{"compound": "Ni5CuGa2", "space_group": "Pbam", "method": "DFT-r2SCAN", "formation energy [eV atom⁻¹]": -0.3}
{"compound": "Y8PtIn3", "space_group": "P63mc", "method": "DFT-r2SCAN", "formation energy [eV atom⁻¹]": -0.6}
{"compound": "Yb3SbI2Br", "space_group": "P4/mmm", "method": "r2SCAN+rVV10", "formation energy [eV atom⁻¹]": -1.6}
{"compound": "EuAg2GeSe4", "space_group": "I222", "method": "r2SCAN+rVV10", "formation energy [eV atom⁻¹]": -0.8}
{"compound": "Ti4TaCo", "space_group": "Cmmm", "method": "DFT-r2SCAN", "formation energy [eV atom⁻¹]": 0.0}
{"compound": "C13H15NO2", "space_group": "P-1", "method": "r2SCAN+rVV10", "formation energy [eV atom⁻¹]": -0.1}
{"compound": "YAu4In", "space_group": "P4/mmm", "method": "DFT-r2SCAN", "formation energy [eV atom⁻¹]": -0.5}
{"compound": "CaLaMn2O6", "space_group": "P21/m", "method": "r2SCAN+U", "formation energy [eV atom⁻¹]": -2.8}
{"compound": "CsCdP3O9", "space_group": "Pnma", "method": "DFT-r2SCAN", "formation energy [eV atom⁻¹]": -2.3}
{"compound": "SrLaPt", "space_group": "Pmmn", "method": "r2SCAN+rVV10", "formation energy [eV atom⁻¹]": -0.8}
{"compound": "YSc2Ni", "space_group": "Immm", "method": "DFT-r2SCAN", "formation energy [eV atom⁻¹]": -0.2}
{"compound": "ordered CsDySe1.5S0.5", "space_group": "P3m1", "method": "r2SCAN+rVV10", "formation energy [eV atom⁻¹]": -2.1}
{"compound": "Dy2GeTaN5", "space_group": "Cmc21", "method": "DFT-r2SCAN", "formation energy [eV atom⁻¹]": -1.3}
{"compound": "FeRh6Ga5", "space_group": "Cmmm", "method": "DFT-r2SCAN", "formation energy [eV atom⁻¹]": -0.7}
{"compound": "TaMoB3", "space_group": "Cmcm", "method": "DFT-r2SCAN", "formation energy [eV atom⁻¹]": -0.6}
{"compound": "CsCuPdF5", "space_group": "Imma", "method": "r2SCAN+U", "formation energy [eV atom⁻¹]": -2.0}
{"compound": "Fe3RhIr12", "space_group": "P4/mmm", "method": "DFT-r2SCAN", "formation energy [eV atom⁻¹]": -0.1}
{"compound": "Pd9InSb2", "space_group": "P4/mmm", "method": "DFT-r2SCAN", "formation energy [eV atom⁻¹]": -0.4}
{"compound": "RbTlOsCl6", "space_group": "C2", "method": "r2SCAN+rVV10", "formation energy [eV atom⁻¹]": -1.2}
{"compound": "TaNb6Zn", "space_group": "Amm2", "method": "DFT-r2SCAN", "formation energy [eV atom⁻¹]": 0.0}
{"compound": "Pu2I5", "space_group": "C2/c", "method": "r2SCAN+U", "formation energy [eV atom⁻¹]": -1.5}
{"compound": "YScAu", "space_group": "P-62m", "method": "DFT-r2SCAN", "formation energy [eV atom⁻¹]": -0.7}
{"compound": "La4NiGa", "space_group": "C2/c", "method": "DFT-r2SCAN", "formation energy [eV atom⁻¹]": -0.3}
{"compound": "InF4", "space_group": "C2/m", "method": "r2SCAN+rVV10", "formation energy [eV atom⁻¹]": -2.2}
{"compound": "Er2Mo3O10(SeO3)2·H2O", "space_group": "P21/m", "method": "DFT-r2SCAN", "formation energy [eV atom⁻¹]": -2.1}
{"compound": "Cs2BiBr5", "space_group": "Pnma", "method": "r2SCAN+rVV10", "formation energy [eV atom⁻¹]": -1.5}
{"compound": "CrAg8", "space_group": "I4/mmm", "method": "DFT-r2SCAN", "formation energy [eV atom⁻¹]": 0.1}
{"compound": "V4CSe5", "space_group": "C2/m", "method": "DFT-r2SCAN", "formation energy [eV atom⁻¹]": -0.8}
{"compound": "Cs2Zn2F7", "space_group": "Cmmm", "method": "DFT-r2SCAN", "formation energy [eV atom⁻¹]": -2.5}
{"compound": "CuIn2S4", "space_group": "Imma", "method": "DFT-r2SCAN", "formation energy [eV atom⁻¹]": -0.6}
{"compound": "C8H28AgBiBr8N4", "space_group": "P-1", "method": "r2SCAN+rVV10", "formation energy [eV atom⁻¹]": -0.4}
{"compound": "SnGe2Br6", "space_group": "P-3m1", "method": "r2SCAN+rVV10", "formation energy [eV atom⁻¹]": -0.6}